Simulation summary

compound; space group; method; ε_∞ (r2SCAN)
Na2LiNbO4; P2/c; r²SCAN; 3.42
CsTa(BO3)2; R-3m, No. 166; r²SCAN; 3.17
Cs2TeO3; P-3, No. 147; r²SCAN; 2.80
RbTeO3; R3m, No. 160; r²SCAN; 8.14
Cs2CaSiO4; Pnma, No. 62; r²SCAN; 2.93
Li2SiS3; Cmc2_1, No. 36; r²SCAN; 4.06
CsH; Cmcm; r²SCAN; 3.24
SrCdSbBr; P-3m1, No. 164; r²SCAN; 6.98